DFT results

a single Pb adatom on Ag(111) was studied in r2SCAN+rVV10, where its shortest distance to an Ag atom at the most stable adsorption site equals 2.83 angstrom, its adsorption height at the most stable site, measured from the clean surface's topmost atom equals 2.23 angstrom, its atoms-in-molecules (AIM) charge at the lowest-energy site equals 0.35 e, its magnitude of the adatom's Hirshfeld magnetic moment (spin only) at the lowest-energy site equals 0.00 μB and its ΔE_hcp-fcc equals 0.040 eV.